Simulation summary

compound & symmetry & system & theory & remark & result \\
\hline
Ti-Bi compound TiBi2 & Fddd, No. 70 & (100) face, 4.3 Å thick layer & DFT (r2SCAN) & - & work function φ 4.41 eV \\
LaLuO3 & P63/mmc & neutral Lu vacancy, 30-atom cell, from the pure elements & DFT (PBEsol) & - & E_form 13.29 eV \\
scandium cobalt nickel germanide ScCoNiGe2 & I-4m2, No. 119 & (100) face, 5.7 Å thick layer & DFT (PBEsol) & - & surface energy 1.91 J/m^2 \\
Ru-Ni compound Ru4Ni3 & C2/m, No. 12 & (001) face, 22.8 Å thick layer & DFT-LDA & - & work function φ 4.72 eV \\
Ga4TeS3 & Cm, No. 8 & - & r²SCAN+D3(BJ) & - & heat of formation -0.69 eV atom⁻¹ \\
strontium nickelate & R-3m, No. 166 & - & vdW-DF2 & - & total magnetic moment per atom 0.17 Bohr magnetons per atom \\
YH6Cu3O6Cl3 & P-3m1, No. 164 & S on the Cl site (S_Cl) (14-fold site), sublattice concentration 1/6 & DFT (PBEsol) & not the ground state & net spin magnetic moment per cell 5 μB; maximum spin magnetic moment on a single atom 0.560 μB \\
Ba-Ca compound Ba3Ca & P-6m2, No. 187 & (11-20) face, 8.4 Å thick layer & hybrid DFT (HSE06) & doubtful: it includes the strain energy of another functional's geometry & surface energy 0.29 J/m^2 \\
TiNbMo6 & P4/mmm & - & DFT (r2SCAN) & - & cell length a 4.478 Å; c-axis lattice parameter 6.339 Å; density ρ 9.361 g/cm^3; average nearest-neighbor distance 2.742 Å; mean separation ⟨d⟩ between niobium and its 8 closest neighbors 2.746 Å \\
tantalum iron boride TaFeB4 & P6/mmm, No. 191 & (11-20) face, 7.7 Å thick layer & hybrid DFT (HSE06) & doubtful: the cells may be in different spin or electronic states, so their differences needn't come from the stated change & work function φ 4.63 eV \\
RbKAuAs & Ama2 & Zn substituting for Au, 1 in 8 & N12 & doubtful & net spin magnetic moment per cell 0.052 μB; maximum spin magnetic moment on a single atom 0.002 μB \\
Hf2RhNiCu2Al2 & P-4m2, No. 115 & - & DFT-LDA & - & DOS within ~0.4 eV of E_F 0.523 states/eV per atom \\